HgPbMg2Se4 (space group P3m1), 1 + 1 superlattice
functional: RPBE
mean electron mass: 0.15 electron masses

cubic SrZrO3 (space group Pm-3m)
functional: DFT-PBE
mean electron mass: 0.50 electron masses

KTlPb₂I₆ (space group Amm2), superlattice period 1 + 1
functional: DFT (r2SCAN)
mean electron mass: 0.43 electron masses

ordered Cd₀.₅Zn₀.₅Se (space group P4̄m2)
functional: DFT-PBE
mean electron mass: 0.07 electron masses